Simulation summary

hydroxylated β-Ga2O3(010), with 5.8 terminal OH and 5.8 bridging OH per nm², Ga atom (in C2H5Ga; bonded to C, and to 4 O of the surface) of the adsorbed product of the step O-H* + O-GaEt2* → (O)2GaEt* + C2H6 (earlier: GaEt3 binds at O-H and loses Et as C2H6), coverage 0.73 per nm² by r2SCAN ΔSCF on r2SCAN+rVV10 geometries (remark: its lab check passed, but had no case like this; its calibration, in a metal, may not carry over; the product may have lower forms) => core-level Ga 2p3/2 binding energy (from the vacuum level of the adsorbate-free surface, calibrated to one measured line) 1122.06 eV
clean GaN(101̄0), surface Ga atom (bonded to 3 N, and to N of the adsorbate; level with the adsorbate-free surface's top heavy atom) beside intact adsorbed NH3, coverage 1.01 × 10¹⁴ cm⁻² by HSE06 ΔSCF on r2SCAN+rVV10 geometries (remark: its lab check passed, but had no case like this; its calibration, in a metal, may not carry over) => core-level Ga 2p3/2 binding energy (from the vacuum level of the adsorbate-free surface, calibrated to one measured line) 1121.91 eV